* HfNbC2 in P4/mmm, No. 123, Zr_Hf defect, 1/8 substitution: r²SCAN+SOC (remark: doubtful: it includes the strain energy of another functional's geometry) energy of substitution 0.20 eV
* Ge5HfN8 in Pm, No. 6, S_N defect (site 1 of 8), 1/16 substitution: r²SCAN (remark: doubtful: it includes the strain energy of another functional's geometry) energy of substitution 2.42 eV
* phenacite-type trigermanium tetranitride, O_N defect (site 1 of 2), 1/16 substitution: WC (remark: doubtful: it includes the strain energy of another functional's geometry) energy of substitution -0.33 eV
* Ga4Te2SeS in P3m1, Si substituting for Ga (site 4 of 4), 1 in 16: PBE+D3(BJ) energy of substitution 1.26 eV